First-principles data

Crystal, Case, Theory, Remark, Result
"3C-SiC:P (F-43m, 0.926% of Si sites, [P] = 4.5×10²⁰ cm⁻³)", "periodically repeated neutral dopants, lattice constants fixed at the undoped r2SCAN values, no SOC", TASK on r2SCAN geometries, the same calculation in HSE06 missed its lab check, height of the Fermi level above the valence band top 2.288 eV; optical effective mass of the conduction electrons 0.309 m_e; intraband plasma frequency 1.41 eV
3C-SiC (F-43m) with Bi on 1.56% of the Si sites (7.6×10²⁰ cm⁻³), "periodic array of neutral dopants, at the undoped r2SCAN lattice, no spin-orbit coupling", HSE06 on r2SCAN geometries, this method missed its lab check, height of the Fermi level above the valence band top 2.630 eV; optical effective mass of the conduction electrons 0.336 m_e; intraband plasma frequency 1.76 eV
"Si-doped InAs (F-43m, 2.8×10²⁰ cm⁻³, 1.56% of In sites substituted)", "ordered neutral dopants, r2SCAN+rVV10 lattice parameters of the pristine host, spin-orbit coupling neglected", r²SCAN, the same calculation in HSE06 missed its lab check; the Fermi level is uncertain; the sampled k-points may miss some valleys, height of the Fermi level above the valence band top 1.287 eV; shift of the absorption edge to higher energy 1.249 eV
β-Ga₂O₃:Ce (C2/m) with [Ce] = 1.6×10²¹ cm⁻³ (4.17% of the Ga sites), "r2SCAN cell dimensions of the dopant-free crystal, periodic neutral dopants on 6-coordinate sites with O ligands, local point group m, spin-orbit effects excluded", TASK on r2SCAN geometries, "the same calculation in HSE06 missed its lab check; dopant states pin the Fermi level, so the carrier count is an estimate", height of the Fermi level above the valence band top 4.543 eV; shift of the absorption edge to higher energy 0.486 eV
InGaZnO4 (R3m) with Nb on 11.1% of the Ga sites (1.4×10²¹ cm⁻³), "crystal with Ga and Zn in separate layers, periodic array of neutral dopants, at the undoped r2SCAN lattice, site symmetry m, no spin-orbit coupling", HSE06 on r2SCAN geometries, "this method missed its lab check; another form is close in energy, and other methods may prefer it", height of the Fermi level above the valence band top 4.274 eV; shift of the absorption edge to higher energy 1.285 eV; optical effective mass of the conduction electrons 0.462 m_e; intraband plasma frequency 2.02 eV
bulk SnO₂ (P42/mnm) in which Nb substitutes for 4.17 mol% of the Sn (dopant density 1.1×10²¹ cm⁻³), "periodically repeated neutral dopants, lattice constants fixed at the undoped r2SCAN values, no SOC", r²SCAN, "the same calculation in HSE06 missed its lab check; dopant states pin the Fermi level, so the carrier count is an estimate", height of the Fermi level above the valence band top 2.576 eV; shift of the absorption edge to higher energy 0.879 eV
ZnO (space group P63mc) doped with 2.6×10²¹ cm⁻³ Sb (6.25% of the Zn sublattice), "periodic array of neutral dopants, at the undoped r2SCAN lattice, site symmetry 1, no spin-orbit coupling", LAK on r2SCAN geometries, "the same calculation in HSE06 missed its lab check; another form is close in energy, and other methods may prefer it; the Fermi level is uncertain", height of the Fermi level above the valence band top 3.280 eV; shift of the absorption edge to higher energy 2.044 eV
InGaZnO4 (R3m) with Ti on 25% of the In sites (3.1×10²¹ cm⁻³), "crystal with Ga and Zn in separate layers, periodic array of neutral dopants, at the undoped r2SCAN lattice, no spin-orbit coupling", TASK on r2SCAN geometries, "the same calculation in HSE06 missed its lab check; dopant states pin the Fermi level, so the carrier count is an estimate", height of the Fermi level above the valence band top 3.269 eV; shift of the absorption edge to higher energy 0.602 eV
GaN (space group P63mc) doped with 2.7×10²¹ cm⁻³ Si (6.25% of the Ga sublattice), "periodically repeated neutral dopants, lattice constants fixed at the undoped r2SCAN values, no SOC", LAK on r2SCAN geometries, the same calculation in HSE06 missed its lab check; the Fermi level is uncertain, height of the Fermi level above the valence band top 4.401 eV; shift of the absorption edge to higher energy 2.017 eV
"W-substituted In₂O₃ (Ia-3, 6.25% of the In sublattice, dopant concentration 1.9×10²¹ cm⁻³)", "neutral dopants periodically arranged on sites of symmetry 2 with 6-fold oxygen coordination, undoped lattice constants from r2SCAN, SOC omitted", r²SCAN, "the same calculation in HSE06 missed its lab check; another form is close in energy, and other methods may prefer it", height of the Fermi level above the valence band top 3.434 eV; shift of the absorption edge to higher energy 1.800 eV; optical effective mass of the conduction electrons 0.513 m_e; intraband plasma frequency 2.26 eV
ZnO (space group P63mc) doped with 1.2×10²¹ cm⁻³ Ga (2.78% of the Zn sublattice), "periodically repeated neutral dopants, lattice constants fixed at the undoped r2SCAN values, no SOC", TASK on r2SCAN geometries, the same calculation in HSE06 missed its lab check, height of the Fermi level above the valence band top 3.104 eV; shift of the absorption edge to higher energy 1.177 eV; optical effective mass of the conduction electrons 0.459 m_e; intraband plasma frequency 1.88 eV
"Sb-doped 4H-SiC (P6₃mc, 1.56% of Si sites substituted, 7.6×10²⁰ cm⁻³)", "periodic supercell, dopant charge state q = 0, h site next to 4 C, undoped r2SCAN cell parameters, site point group 3m, SOC not included", r²SCAN, "the same calculation in HSE06 missed its lab check; another form is close in energy, and other methods may prefer it", height of the Fermi level above the valence band top 2.859 eV; optical effective mass of the conduction electrons 0.426 m_e; intraband plasma frequency 1.56 eV